V_O close to the interface in SiO2/Si(001) model 3 (0.9 Å into the Si from interface 1, total charge 0, reaction: Si-Si + H2 → Si-H + H-Si) was studied in HISS (remark: one path at one site in one model; not checked against measurements), where its forward energy barrier equals 1.57 eV, its activation energy for the reverse reaction, Ea,r equals 2.32 eV and its total-energy change from initial to final state equals -0.75 eV.